First-principles data

With DFT-r2SCAN, we obtain for Y-doped polar orthorhombic Hf0.5Zr0.5O2 (Pca2₁) with Y on 18.8% of cation sites and charge-compensating vacancies on 4.69% of O sites (zero stress, single Hf13Zr13Y6O61 SQS, single domain, axis 1 ∥ long axis, axis 3 ∥ P (fluorite reference)) (remark: not checked against measurements; the polar phase is strongly distorted; a more distorted form of the stress-free polar phase is lower; functionals disagree widely) a piezoelectric constant d33 of -1.1 pm/V and a piezoelectric constant d33,f of a clamped film (along c) of -1.70 pm/V.
Calculations on wurtzite AlN with La on 33.3% of the cation sites (stress-free, one quasi-random Al32La16N48 cell, single domain) with r2SCAN+rVV10 (remark: this method missed its lab check) yield a piezoelectric constant d33 of 9.6 pm/V, a piezoelectric constant d31 of -5.7 pm/V, a piezoelectric constant d15 of -18.8 pm/V and a piezoelectric constant d33,f of a clamped film (along c) of 4.81 pm/V.
With DFT (LDA), we obtain for wurtzite AlN doped with Ca on 6.25% of cation sites and charge-compensated by vacancies on 2.08% of the N sites (cell and ions relaxed to zero stress, one Al45Ca3N47 SQS cell, single ferroelectric domain) (remark: the same calculation in r2SCAN+rVV10 missed its lab check) a piezoelectric constant d33 of 10.3 pm/V, a piezoelectric constant d31 of -3.1 pm/V, a piezoelectric constant d15 of -3.8 pm/V and a piezoelectric constant d33,f of a clamped film (along c) of 8.11 pm/V.
Calculations on Al0.75Sc0.25N (wurtzite), Zn content 8.33% and Hf content 8.33% of cation sites (cell and ions relaxed to zero stress, one Al28Sc12Hf4Zn4N48 SQS cell, single ferroelectric domain) with DFT-PBEsol (remark: the same calculation in r2SCAN+rVV10 missed its lab check) yield a piezoelectric constant d33 of 31.7 pm/V, a piezoelectric constant d31 of -11.5 pm/V, a piezoelectric constant d15 of -3.1 pm/V and a piezoelectric constant d33,f of a clamped film (along c) of 15.17 pm/V.